Simulation summary

Crystal, Space group, Case, Theory, Result
luzonite-type In0.25Ga0.75P, #215, Ni-on-Ga substitution, HSE06, transition level above valence band (0/-1) 0.19 eV; transition level below conduction band (0/-1) 1.85 eV; transition level above valence band (-1/-2) 1.66 eV; transition level below conduction band (-1/-2) 0.39 eV
Ba2MgSi2O7, C2/c, "(001) surface, ending in Ba over O", r2SCAN, filled surface states above valence top 1.12 eV; empty surface states below conduction bottom 0.35 eV; tensile surface stress averaged over directions 2.7 N/m